Computed values

compound	symmetry	case	theory	result
NiGeO₃	R32, #155	-	DFT (PBEsol)	magnetic moment 0.40 μB/atom
ScTlSe₂O₈	P-3m1, #164	on the lattice of ScTlS2O8	DFT (PBEsol)	calculated lowest direct bandgap 3.609 eV